Q: What does HSE06 give for triclinic BiNOF6 (space group P-1)?
A: The computed band gap is 4.94 eV.

Q: What does HSE06 give for tetragonal AlNOF4 (space group P4bm)?
A: The computed band gap is 4.02 eV.

Q: What does HSE06 give for orthorhombic PtSr2As2 (space group Cmc2_1)?
A: The computed band gap is 1.12 eV.

Task: estimate the PBEsol result for tetragonal Ca5Ge3 (space group I4/mcm).
Answer: computed band gap 0.00 eV

Q: What does HSE06 give for CdInGeAsSeCl2 (space group P-3m1)?
A: The computed band gap is 1.40 eV.

Task: estimate the r2SCAN0 result for monoclinic Si3As (space group C2/m).
Answer: computed band gap 1.64 eV

Task: estimate the r2SCAN+U result for trigonal NiAs2O6 (space group P-31m).
Answer: computed band gap 3.41 eV

Q: What does HSE06 give for trigonal Cd3Mg5Cu2I18 (space group P321)?
A: The computed band gap is 3.31 eV.

Task: estimate the HSE06 result for orthorhombic GaIn3Se3 (space group Pnnm).
Answer: computed band gap 0.95 eV

Task: estimate the r2SCAN result for trigonal Al2TbGe2 (space group P-3m1) (remark: 4f levels left out).
Answer: computed band gap 0.00 eV

Task: estimate the HSE06 result for monoclinic Co5RbS8 (space group C2/m).
Answer: computed band gap 1.27 eV

Task: estimate the PBEsol result for Pt4ZnSi3 (space group R3).
Answer: computed band gap 0.00 eV

Q: What does HSE06 give for Au3Sn5P6 (space group I-43m)?
A: The computed band gap is 0.87 eV.

In experiments on SiC (4H, P63mc), the band gap is 3.27 eV.
Q: What does HSE06 give for tetragonal silicon carbide (SiC) (space group P4_2/mnm)?
A: The computed band gap is 2.96 eV.

Task: estimate the r2SCAN result for orthorhombic neodymium orthoborate (NdBO3) (space group Pnma) (remark: 4f levels left out).
Answer: computed band gap 5.27 eV

Q: What does rev-vdW-DF2 give for orthorhombic Sr2Te5Br2 (space group Cmcm)?
A: The computed band gap is 0.00 eV.

Task: estimate the r2SCAN result for hexagonal MoVSc2C4 (space group P6_3/mmc).
Answer: computed band gap 0.00 eV

Task: estimate the G0W0 with spin-orbit coupling result for cubic radium bromide (RaBr2) (space group Fm-3m).
Answer: computed band gap 6.72 eV

Task: estimate the r2SCAN+rVV10 result for monoclinic Pb6S5 (space group C2/m).
Answer: computed band gap 0.00 eV

Q: What does DD-r2SCANH with spin-orbit coupling give for rhombohedral MoVKO6 (space group R3m)?
A: The computed band gap is 3.66 eV.

Measurements on ZnO (F-43m) find a band gap of 3.27 eV (zinc blende).
Q: What does DD-RSH-CAM with spin-orbit coupling give for B3 zinc oxide?
A: The computed band gap is 3.72 eV.

Task: estimate the r2SCAN result for hexagonal Mo5Si3C (space group P6_3/mcm).
Answer: computed band gap 0.00 eV

Q: What does DD-RSH-CAM with spin-orbit coupling give for Na2SbBr5 (space group P-1)?
A: The computed band gap is 3.27 eV.

As measured, V2O5 (Pmmn) has a band gap of 2.1 eV.
Task: estimate the HSE06 result for monoclinic vanadium pentoxide (V2O5) (space group C2/m).
Answer: computed band gap 3.14 eV

Q: What does r2SCAN+rVV10 give for monoclinic Sb2O2ClF (space group Pc)?
A: The computed band gap is 3.64 eV.

Measurements on GaN (hexagonal, P63mc) find a band gap of 3.44 eV (298 K).
Task: estimate the DD-r2SCANH with spin-orbit coupling result for tetragonal gallium nitride (GaN) (space group P4_2/mnm).
Answer: computed band gap 3.66 eV

Q: What does r2SCAN+U give for monoclinic Mn2AgLaSr3O9 (space group Cc)?
A: The computed band gap is 0.00 eV.

Q: What does LDA give for tetragonal PaPtSe (space group P4/nmm)?
A: The computed band gap is 0.00 eV.

Q: What does r2SCAN+rVV10 give for Sn8Si4TeSe5S10 (space group P1)?
A: The computed band gap is 1.78 eV.

Task: estimate the HSE06+D3 result for trigonal zinc chloride (ZnCl2) (space group P-3m1).
Answer: computed band gap 5.85 eV

Q: What does r2SCAN give for rhombohedral SrAl2O7B2 (space group R-3c)?
A: The computed band gap is 5.31 eV.

Q: What does r2SCAN give for Ba4AlTaO8 (space group P21/c)?
A: The computed band gap is 4.00 eV.